| formula | symmetry | system | theory | remark | result |
|---|---|---|---|---|---|
| Hf5 In3 | Cmmm, #65 | neutral vacant In site (VIn) (next to 10 Hf and 2 In), supercell size: 32 atoms | GGA-PBEsol | - | average DOS within approximately ±0.4 eV of the Fermi level 0.848 states/eV per atom |
| Ag19PdCu12 | R3m | - | GGA-PBEsol | - | average DOS within approximately ±0.4 eV of the Fermi level 0.277 states/eV per atom |
| ScZr4Ni5Sn5 | R3m | neutral Zr vacancy (site 4 of 4), 45-atom cell | HSEsol | - | average DOS within approximately ±0.4 eV of the Fermi level 0.376 states/eV per atom |
| tau-manganese aluminum | - | vanadium replacing Al, 1 out of 16 | GGA-PBEsol | doubtful | average DOS within approximately ±0.4 eV of the Fermi level 0.622 states/eV per atom; spin polarization near the Fermi level -42.19 %; net spin magnetization integrated over the cell 34.21 μB; highest spin moment of any atom 2.252 μB |
| TiNb3S6 | P6322 | N substituting for S, 1 in 24 | r²SCAN | - | average DOS within approximately ±0.4 eV of the Fermi level 0.210 states/eV per atom; spin polarization near the Fermi level 48.47 %; net spin magnetization integrated over the cell 3.055 μB; highest spin moment of any atom 0.835 μB |
| C1 Ni6 Zn2 | Fm-3m, #225 | neutral vacant Ni site (VNi), supercell size: 36 atoms | r²SCAN | - | average DOS within approximately ±0.4 eV of the Fermi level 0.426 states/eV per atom |
| titanium ditelluride | P6_3mc, #186 | - | r2SCAN+D3(BJ) | doubtful | average DOS within approximately ±0.4 eV of the Fermi level 0.430 states/eV per atom |
| TaNb7N5 | Amm2 | neutral Nb vacancy (site 2 of 4), 26-atom cell | GGA-PBEsol | - | average DOS within approximately ±0.4 eV of the Fermi level 0.495 states/eV per atom |